Calculated properties

When Y2GeSiO7 (Pm, No. 6) (biaxially strained by +2% in the (001) plane, cell otherwise fixed) is calculated with PBE, the average nearest-neighbor distance ⟨dNN⟩ is 1.792 Å, the shortest bond length from Y to its first coordination sphere is 2.212 Å and the longest Y–neighbour distance in the first coordination sphere is 2.559 Å.
When Ag2ZnO4 (I41/amd, No. 141) (constrained to the Cu2ZnO4 lattice) is calculated with PBEsol, the average nearest-neighbor distance ⟨dNN⟩ is 1.919 Å and the average Ag-site bond length (4 nearest neighbors) is 1.965 Å.
We ran PBE on Sc3Y2GaN6 (R3, No. 146) (constrained to the Sc3In2GaN6 lattice) and found that its average nearest-neighbor distance ⟨dNN⟩ is 2.061 Å and its average Y-site bond length (4 nearest neighbors) is 2.236 Å.
We ran PBEsol on Mn2PAs (Pmn21, No. 31) (biaxially strained by +3% in the (001) plane, cell otherwise fixed) and found that its average nearest-neighbor distance ⟨dNN⟩ is 2.313 Å, its shortest bond length from As to its first coordination sphere is 2.371 Å and its longest As–neighbour distance in the first coordination sphere is 2.866 Å.
When InAl3Sb4 (P-4m2) (on the lattice of GaAl3Sb4) is calculated with LDA, the average nearest-neighbor distance ⟨dNN⟩ is 2.632 Å and the average In-site bond length (4 nearest neighbors) is 2.729 Å.
We ran PBEsol on Hf2Nb2CrN5 (I4/mmm) (+2.4% biaxial strain in the (001) plane, other dimensions held) and found that its average nearest-neighbor distance ⟨dNN⟩ is 2.128 Å, its shortest bond length from N to its first coordination sphere is 2.046 Å and its longest N–neighbour distance in the first coordination sphere is 2.317 Å.
We ran PBEsol on a free-standing 2D crystal of InSbS3 and found that its average nearest-neighbor distance ⟨dNN⟩ is 2.628 Å, its vertical distance between the top and bottom atoms is 6.144 Å, its length of lattice vector a is 3.844 Å and its average In-site bond length (6 nearest neighbors) is 2.668 Å.
We ran PBEsol on La2ZnTiO6 (R-3) (-3% biaxial strain in the (0001) plane, other dimensions held) and found that its average nearest-neighbor distance ⟨dNN⟩ is 2.007 Å, its shortest bond length from Zn to its first coordination sphere is 2.010 Å and its longest Zn–neighbour distance in the first coordination sphere is 2.010 Å.
We ran r2SCAN on a free-standing 2D crystal of Mn2AsPS6 (biaxially strained in plane by +3%) and found that its average nearest-neighbor distance ⟨dNN⟩ is 2.265 Å, its vertical distance between the top and bottom atoms is 3.002 Å, its shortest bond length from Mn to its first coordination sphere is 2.430 Å and its longest Mn–neighbour distance in the first coordination sphere is 2.659 Å.
When a sheet of Re3S4Se2 is calculated with PBE, the average nearest-neighbor distance ⟨dNN⟩ is 2.413 Å, the vertical distance between the top and bottom atoms is 3.439 Å, the length of lattice vector a is 3.153 Å, the unit cell dimension b is 17.07 Å and the average Re-site bond length (6 nearest neighbors) is 2.457 Å.
When EuCo2Si2 (I4/mmm, No. 139) (biaxially strained by -3% in the (001) plane, cell otherwise fixed) is calculated with PBE, the average nearest-neighbor distance ⟨dNN⟩ is 2.393 Å, the shortest bond length from Si to its first coordination sphere is 2.243 Å and the longest Si–neighbour distance in the first coordination sphere is 2.243 Å.
We ran PBEsol on Ga3PAs2 (Imm2, No. 44) (shear strain of +2.25% between the [010] and [100] directions) and found that its average nearest-neighbor distance ⟨dNN⟩ is 2.388 Å, its shortest bond length from As to its first coordination sphere is 2.439 Å and its longest As–neighbour distance in the first coordination sphere is 2.450 Å.
We ran PBEsol on Al3PAsSb (Cm, No. 8) (constrained to the Ga3PAsSb lattice) and found that its average nearest-neighbor distance ⟨dNN⟩ is 2.424 Å and its average Al-site bond length (4 nearest neighbors) is 2.486 Å.
When a free-standing 2D crystal of MoTeSe (constrained to the SnTeSe lattice) is calculated with PBEsol, the average nearest-neighbor distance ⟨dNN⟩ is 2.678 Å, the vertical distance between the top and bottom atoms is 3.264 Å and the average Mo-site bond length (6 nearest neighbors) is 2.707 Å.
When a free-standing 2D crystal of Sc2Ge2Se5 (biaxially strained in plane by +1%) is calculated with LDA, the average nearest-neighbor distance ⟨dNN⟩ is 2.675 Å, the vertical distance between the top and bottom atoms is 12.45 Å, the shortest bond length from Se to its first coordination sphere is 2.575 Å and the longest Se–neighbour distance in the first coordination sphere is 2.829 Å.
When P2Se3 (P21/c, No. 14) (constrained to the As2Se3 lattice) is calculated with PBE+D3(BJ), the average nearest-neighbor distance ⟨dNN⟩ is 2.324 Å and the average P-site bond length (3 nearest neighbors) is 2.341 Å.
When PtNiGeSi (Pm) (+3% biaxial strain in the (100) plane, other dimensions held) is calculated with PBEsol, the average nearest-neighbor distance ⟨dNN⟩ is 2.385 Å, the shortest bond length from Ge to its first coordination sphere is 2.428 Å and the longest Ge–neighbour distance in the first coordination sphere is 2.963 Å.
When cubic perovskite CsCaF3 (shear strain of +3.38% between the [110] and [001] directions) is calculated with PBEsol, the average nearest-neighbor distance ⟨dNN⟩ is 2.428 Å, the shortest bond length from F to its first coordination sphere is 2.249 Å and the longest F–neighbour distance in the first coordination sphere is 2.249 Å.
We ran PBE on CaMnSb2 (I4/mmm, No. 139) (constrained to the BaMnSb2 lattice) and found that its average nearest-neighbor distance ⟨dNN⟩ is 3.092 Å and its average Ca-site bond length (12 nearest neighbors) is 3.735 Å.
When Ge2BiSb3Te8 (R3m, No. 160) (biaxially strained by +1.5% in the (0001) plane, cell otherwise fixed) is calculated with rev-vdW-DF2, the average nearest-neighbor distance ⟨dNN⟩ is 3.028 Å, the shortest bond length from Te to its first coordination sphere is 2.881 Å and the longest Te–neighbour distance in the first coordination sphere is 3.320 Å.
When monoclinic wolframite ScNbO4 (constrained to the YNbO4 lattice) is calculated with PBEsol, the average nearest-neighbor distance ⟨dNN⟩ is 1.978 Å and the average Sc-site bond length (8 nearest neighbors) is 2.391 Å.
When Sr4Hf3O10 (I4/mmm, No. 139) (constrained to the Sr4Ti3O10 lattice) is calculated with PBE, the average nearest-neighbor distance ⟨dNN⟩ is 2.115 Å and the average Hf-site bond length (6 nearest neighbors) is 1.990 Å.
When ferroelectric NaNO2 (uniaxial ε_[010] = +1.6%, ε⊥ = 0) is calculated with PBEsol, the average nearest-neighbor distance ⟨dNN⟩ is 1.573 Å, the shortest bond length from N to its first coordination sphere is 1.263 Å and the longest N–neighbour distance in the first coordination sphere is 1.263 Å.
When Si2CGe (Cm, No. 8) (biaxially strained by -3.6% in the (010) plane, cell otherwise fixed) is calculated with PBE, the average nearest-neighbor distance ⟨dNN⟩ is 1.992 Å, the shortest bond length from C to its first coordination sphere is 1.872 Å and the longest C–neighbour distance in the first coordination sphere is 1.977 Å.
We ran PBEsol on a free-standing 2D crystal of GeSb2SeTe3 (biaxially strained in plane by +2.4%) and found that its average nearest-neighbor distance ⟨dNN⟩ is 2.934 Å, its vertical distance between the top and bottom atoms is 10.37 Å, its shortest bond length from Se to its first coordination sphere is 2.999 Å and its longest Se–neighbour distance in the first coordination sphere is 3.000 Å.
When GeSi4C7 (P-6) (+0.75% shear strain between [11-20] and [1-100]) is calculated with PBE+D3(BJ), the average nearest-neighbor distance ⟨dNN⟩ is 1.673 Å, the shortest bond length from Ge to its first coordination sphere is 1.944 Å and the longest Ge–neighbour distance in the first coordination sphere is 1.952 Å.
When La2PbS4 (I-42d, No. 122) (biaxially strained by -2.4% in the (110) plane, cell otherwise fixed) is calculated with PBEsol, the average nearest-neighbor distance ⟨dNN⟩ is 2.855 Å, the shortest bond length from La to its first coordination sphere is 2.836 Å and the longest La–neighbour distance in the first coordination sphere is 3.108 Å.
When GaNbSe4 (P2/m, No. 10) (constrained to the GaNbS4 lattice) is calculated with PBE+D3(BJ), the average nearest-neighbor distance ⟨dNN⟩ is 2.518 Å and the average Se-site bond length (3 nearest neighbors) is 2.548 Å.
When ZrNbMoN3 (P21/m, No. 11) (uniaxial ε_[001] = +2%, ε⊥ = 0) is calculated with PBEsol, the average nearest-neighbor distance ⟨dNN⟩ is 2.184 Å, the shortest bond length from N to its first coordination sphere is 2.162 Å and the longest N–neighbour distance in the first coordination sphere is 2.259 Å.
We ran PBEsol on HfZr3O8 (Pmm2, No. 25) (uniaxial ε_[010] = -2.4%, ε⊥ = 0) and found that its average nearest-neighbor distance ⟨dNN⟩ is 2.058 Å, its shortest bond length from O to its first coordination sphere is 2.044 Å and its longest O–neighbour distance in the first coordination sphere is 2.587 Å.
We ran PBEsol on a sheet of ZrS2 (+4.8% uniaxial strain in its plane, at right angles to a shortest lattice vector, other dimensions held) and found that its average nearest-neighbor distance ⟨dNN⟩ is 2.556 Å, its vertical distance between the top and bottom atoms is 2.814 Å, its shortest bond length from S to its first coordination sphere is 2.556 Å and its longest S–neighbour distance in the first coordination sphere is 2.593 Å.
When B2 CoAl (Pm-3m, No. 221) (biaxially strained by +1% in the (110) plane, cell otherwise fixed) is calculated with PBE, the average nearest-neighbor distance ⟨dNN⟩ is 2.478 Å, the shortest bond length from Al to its first coordination sphere is 2.478 Å and the longest Al–neighbour distance in the first coordination sphere is 2.495 Å.